Simulation summary

Crystal, Case, Theory, Remark, Energy barrier for polarization reversal [meV per formula unit], "ΔE between final and initial polarization states, E_final − E_initial, with dopants kept on their original sites [meV per formula unit]", "c-axis spontaneous polarization, half the polarization change on switching [μC cm⁻²]"
wurtzite ZnO in which Li replaces 4.17% of the cations and 2.08% of the O sites are left vacant for charge compensation, "stress-free, one quasi-random Zn46Li2O47 cell, uniform polarization reversal through the layered hexagonal structure", r2SCAN, not checked against measurements, 98.1, 0.4, 82.0